Computed values

Formula, Space group, Case, Method, Result
K3BS3, P21/c, temperature: 300 K, r2SCAN+rVV10, lattice thermal conductivity (a) 0.62 W/(m K); lattice thermal conductivity (b) 0.68 W/(m K); lattice thermal conductivity (c) 0.62 W/(m K)
FeSi4P4, P1, temperature: 600 K, r2SCAN meta-GGA, lattice thermal conductivity 19 W/(m K); isotopically pure lattice thermal conductivity 20 W/(m K); lattice thermal conductivity in 100 nm grains 11 W/(m K); lattice thermal diffusivity 7.9 mm²/s; isochoric heat capacity 2.45 MJ/(m³ K); heat capacity weighted anharmonic linewidth percent of frequency 0.68
MnCr(PO4)2, P21/m, temperature: 300 K, r2SCAN+U, lattice thermal conductivity (a) 10 W/(m K); lattice thermal conductivity (b) 10 W/(m K); lattice thermal conductivity (c) 10 W/(m K)
LiAg3Ru2O6, C2/m, temperature: 300 K, r2SCAN meta-GGA, lattice thermal conductivity (a) 6.1 W/(m K); lattice thermal conductivity (b) 6.2 W/(m K); lattice thermal conductivity (c) 14 W/(m K)
Ga2TeSe2, Cc, temperature: 300 K, r2SCAN+rVV10, lattice thermal conductivity (a) 2.9 W/(m K); lattice thermal conductivity (b) 2.2 W/(m K); lattice thermal conductivity (c) 3.6 W/(m K)
MgCdZn2Se4, I-42m, temperature: 300 K, r2SCAN+rVV10, lattice thermal conductivity (a) 7.2 W/(m K); lattice thermal conductivity (b) 7.2 W/(m K); lattice thermal conductivity (c) 6.6 W/(m K)
Zn2Mn(PO4)2, P21/c, temperature: 300 K, r2SCAN+U, lattice thermal conductivity 2.0 W/(m K); isotopically pure lattice thermal conductivity 2.0 W/(m K); lattice thermal conductivity in 100 nm grains 1.7 W/(m K); lattice thermal diffusivity 0.89 mm²/s; isochoric heat capacity 2.24 MJ/(m³ K); heat capacity weighted anharmonic linewidth percent of frequency 3.5
K2MgSn2S6, C2/m, temperature: 600 K, r2SCAN+rVV10, lattice thermal conductivity (a) 1.5 W/(m K); lattice thermal conductivity (b) 1.4 W/(m K); lattice thermal conductivity (c) 0.76 W/(m K)
PdCrTiO6, P42nm, temperature: 600 K, r2SCAN meta-GGA, lattice thermal conductivity (a) 3.3 W/(m K); lattice thermal conductivity (b) 3.3 W/(m K); lattice thermal conductivity (c) 2.7 W/(m K)
TlBiP2S6, P21, temperature: 300 K, r2SCAN meta-GGA, lattice thermal conductivity (a) 0.42 W/(m K); lattice thermal conductivity (b) 0.41 W/(m K); lattice thermal conductivity (c) 0.39 W/(m K)
rhombohedral dichromium trisulfide, -, temperature: 600 K, r2SCAN meta-GGA, lattice thermal conductivity (a) 7.7 W/(m K); lattice thermal conductivity (b) 7.7 W/(m K); lattice thermal conductivity (c) 5.8 W/(m K)
ZrPO4, Cm, at 300 K, r2SCAN meta-GGA, lattice thermal conductivity 5.8 W/(m K); isotopically pure lattice thermal conductivity 5.9 W/(m K); lattice thermal conductivity in 100 nm grains 4.0 W/(m K); lattice thermal diffusivity 2.8 mm²/s; isochoric heat capacity 2.06 MJ/(m³ K); heat capacity weighted anharmonic linewidth percent of frequency 2.0
SrSe2, I4/mcm, temperature: 600 K, r2SCAN+rVV10, lattice thermal conductivity (a) 1.7 W/(m K); lattice thermal conductivity (b) 1.7 W/(m K); lattice thermal conductivity (c) 1.4 W/(m K)
Lu4Hf3O12, P-1, temperature: 600 K, r2SCAN meta-GGA, lattice thermal conductivity 3.1 W/(m K); isotopically pure lattice thermal conductivity 3.1 W/(m K); lattice thermal conductivity in 100 nm grains 2.4 W/(m K); lattice thermal diffusivity 1.0 mm²/s; isochoric heat capacity 3.06 MJ/(m³ K); heat capacity weighted anharmonic linewidth percent of frequency 4.7
ordered MoTe1.5Se0.5, P-6m2, temperature: 600 K, r2SCAN+rVV10, lattice thermal conductivity (a) 14 W/(m K); lattice thermal conductivity (b) 14 W/(m K); lattice thermal conductivity (c) 0.65 W/(m K)
Ba2SrY2Cu2PtO10, C2/m, at 300 K, r2SCAN meta-GGA, lattice thermal conductivity (a) 3.6 W/(m K); lattice thermal conductivity (b) 4.4 W/(m K); lattice thermal conductivity (c) 3.8 W/(m K)